When Al/Ru-terminated RuAl(110) with adsorbed AlClF2 is calculated with detailed balance with unit sticking on RPBE//rev-vdW-DF2 (remark: the same calculation in rev-vdW-DF2 missed its lab check on binding energies; some starts fell apart, so it may be short-lived), the log10 of the thermal desorption rate constant k_des in s⁻¹ at 200 °C is 5.2, the log10 of the thermal desorption rate constant k_des in s⁻¹ at 300 °C is 7.2 and the log10 of the thermal desorption rate constant k_des in s⁻¹ at 400 °C is 8.5. When Au_i in TaN (tantalum nitride) (P-6m2, no. 187) is calculated with r²SCAN (remark: not checked against measurements; it pushes an atom of N off its site), the dissolution energy of Au, referenced to bulk Au is 14.07 eV. When an O atom (in CO; bonded to C) of the adsorbed product of the step CoCp(CO)2 → Co(C5H5)(CO)* + CO* on bare Pt(111) (coverage 0.94 per nm²) is calculated with RPBE ΔSCF on r²SCAN+rVV10 geometries (remark: its lab check passed, but had no case like this; not fully relaxed in its magnetic state; the product may have lower forms), the O 1s binding energy (referenced to the Fermi level, calibrated to one measured line) is 531.02 eV. When an In atom (bonded to 6 O; 3.56 Å from the defect) at an O vacancy (charge +2; the missing O was bonded to 2 In and 2 Zn; nearest metals Zn at 2.1 Å, In at 2.3 Å, Zn at 2.5 Å, In at 3.0 Å and In at 3.6 Å) in amorphous In-Zn oxide (In:Zn = 1:1) is calculated with r²SCAN (remark: such values missed their lab check, which had only other elements; a learned potential made the glass; includes a lasting rearrangement of the glass), the ¹¹⁵In quadrupole coupling C_Q (eQV_zz/h) is 189 MHz and the η (EFG) is 0.74. We ran DD-PBE0 on HSE06 geometries on Zr_Y–F_O in C-type yttrium oxide (charge +1, spin 1/2, on the Y site with 6 O at a mean 2.28 Å, about C1 symmetry, nucleus: O with 1 Zr at 2.25 Å and 3 Y at 2.29 to 2.34 Å, 2.25 Å from the atom with the most spin) and found that its isotropic part of the ¹⁷O hyperfine tensor is -8.76 MHz, its ¹⁷O anisotropic HFCC A_aniso (A∥ = A_iso + 2A_aniso) is -1.85 MHz and its spin-up minus spin-down electron count in the atom's Voronoi cell is 0.016 electrons. We ran rev-vdW-DF2//r²SCAN+rVV10 on the reaction O-Zr(NEtMe)3* + N2H4 → O-Zr(NEtMe)2(NHNH2)* + HNEtMe (co-reactant's ligand exchange; following O-H* + Zr(NEtMe)4 → O-Zr(NEtMe)3* + HNEtMe; the grafted Zr is bonded to one O and one OH of the surface) on low-cristobalite SiO2(101) carrying 4.9 single (Q³) SiOH groups per 100 Å² (computational cell spanning 1.63 nm^2) (remark: not checked against measurements) and found that its adsorption energy E_ads of the reactant (negative = exothermic) is -0.92 eV and its E(separated products) − E(separated reactants) at the best site found is -0.30 eV. When SiH3 adsorbed on the Si-terminated Mo3Si(110) surface precovered with 17.7 Si atoms/nm² (periodic surface cell of 1.35 square nanometres) is calculated with r²SCAN+rVV10//rev-vdW-DF2 (remark: the same calculation in rev-vdW-DF2 missed its lab check on clean surfaces; the search may have missed a lower arrangement of the layer), the formation energy referenced to gas-phase SiH4 and H2 is -0.65 eV and the coverage-induced change in adsorption energy from the clean surface (positive if weaker) is 0.67 eV. When the elementary step H2* → 2 H* on the Ni/Si-terminated (111) surface of NiSi bearing 6.9 preadsorbed Cl per nm² (periodic surface cell of 1.16 square nanometres) is calculated with RPBE//rev-vdW-DF2 (remark: the layer rearranges into a higher form than its reference, and a lower one may exist; DFT didn't follow the whole path), the activation energy of the reverse reaction from the separately adsorbed products is 0.54 eV.